optB88-vdW//rev-vdW-DF2 run on atomic Si adsorbed on Si-terminated NiSi2(111) precovered with 5.2 CH3 per nm², 1.15 nm² cell (remark: the same calculation in rev-vdW-DF2 missed its lab check on clean surfaces) finished: formation energy (against SiH4(g) and H2(g)) = 0.04 eV, change in adsorption energy from the clean surface (positive if weaker) = 0.13 eV
optB88-vdW//rev-vdW-DF2 run on cyclic C(O)CCH₂CHCHCHCHCH adsorbed on the Rh(100) surface (remark: the same calculation in rev-vdW-DF2 missed its lab check) finished: formation energy (against H2O(g), CH4(g) and H2(g)) = 7.43 eV
rev-vdW-DF2 run on CH₂NCH₂ on η2-CuAl(001), Al/Cu termination, axes chosen so that b < c < a (remark: this method missed its lab check) finished: formation energy (against CH4(g), NH3(g) and H2(g)) = 1.47 eV
RPBE//rev-vdW-DF2 run on Al(CH3)Cp adsorbed on Al-terminated NiAl(100) (remark: the same calculation in rev-vdW-DF2 missed its lab check; an adsorbate's ring lies on the surface, and has nearly left its metal) finished: formation energy (against Al(s), CH4(g) and H2(g)) = 6.15 eV
DFT-HSE06 run on interstitial H near the interface of HfO₂/SiO₂ on Si(110), 0.1 Å into the Si from interface 1, the upper (110) face of Si against SiO2, bonded to 1 O at charge +1, bonded to 1 Si at charge -1, Fermi level at the VBM of Si, against H2 molecules (remark: one site in one model; not checked against measurements) finished: formation energy (charge -1) = 2.11 eV
optB88-vdW//rev-vdW-DF2 run on CHOH adsorbed on Mo(110) precovered with 2.3 (EtCp) per nm², 1.75 nm² cell (remark: the same calculation in rev-vdW-DF2 missed its lab check on clean surfaces) finished: formation energy (against CH4(g), H2O(g) and H2(g)) = 1.21 eV
rev-vdW-DF2 run on adsorbed CF₃CO on Ir(111) with preadsorbed I at 2.9 atoms/nm², supercell area of 1.03 nm² (remark: this method missed its lab check on clean surfaces) finished: formation energy (against H2O(g), CH4(g), HF(g) and H2(g)) = 3.56 eV, change in adsorption energy from the clean surface (positive if weaker) = -0.07 eV
DFT-r2SCAN run on interstitial C near the interface of nitrided SiO2 on the polar faces of 4H-SiC, 0.6 Å into the amorphous SiO2 from interface 2, the C face, (000-1), of 4H-SiC against nitrided SiO2, bonded to 1 N + 1 O + 1 Si at charge +2, bonded to 1 N + 1 O + 2 Si at charge -2, Fermi level at the VBM of 4H-SiC, against graphite (remark: one site in one model; its depth differs with its charge; not checked against measurements) finished: formation energy (charge +1) = 3.51 eV